{"compound": "Y2CH2", "space_group": "P-3m1, trigonal", "method": "optB86b-vdW", "net magnetic moment [μB per atom]": 0.0}
{"compound": "calcite (CaCO3)", "method": "r²SCAN+rVV10", "net magnetic moment [μB per atom]": 0.0}
{"compound": "Ca3SbBO3", "space_group": "P6_3/mmc, hexagonal", "method": "r²SCAN", "net magnetic moment [μB per atom]": 0.0}
{"compound": "La5AsTe4", "space_group": "I4/mmm, tetragonal", "method": "r²SCAN", "net magnetic moment [μB per atom]": 0.0}
{"compound": "La3IrSn", "space_group": "Pnma, orthorhombic", "method": "r²SCAN", "net magnetic moment [μB per atom]": 0.0}
{"compound": "BaMg3GeN4", "space_group": "Cm, monoclinic", "method": "r²SCANh", "net magnetic moment [μB per atom]": 0.0}
{"compound": "Cu2MoO4", "space_group": "Fddd, orthorhombic", "method": "r²SCAN+U", "net magnetic moment [μB per atom]": 0.0}
{"compound": "Mg2CdBi2", "space_group": "P3m1", "method": "r²SCAN+rVV10", "net magnetic moment [μB per atom]": 0.0}
{"compound": "La4Bi2O9", "space_group": "P1, triclinic", "method": "r²SCANh", "net magnetic moment [μB per atom]": 0.0}
{"compound": "KTa3O8", "space_group": "P2_1/c, monoclinic", "method": "r²SCAN", "net magnetic moment [μB per atom]": 0.0}
{"compound": "AsTe2Se6", "space_group": "C2/m, monoclinic", "method": "vdW-DF-cx", "net magnetic moment [μB per atom]": 0.0}
{"compound": "ThRe2Si2", "space_group": "Imma, orthorhombic", "method": "r²SCAN", "net magnetic moment [μB per atom]": 0.0}